compound & space group & functional & remark & alloy formation enthalpy from the P4/mmm parent compounds LiLaIn6 and LiLaGa6 [meV per atom] \\
\hline
tetragonal LiLaIn3Ga3 & P-4m2, #115 & revPBE+D3(BJ) & doubtful: it includes the strain energy of another functional's geometry & 21.79 \\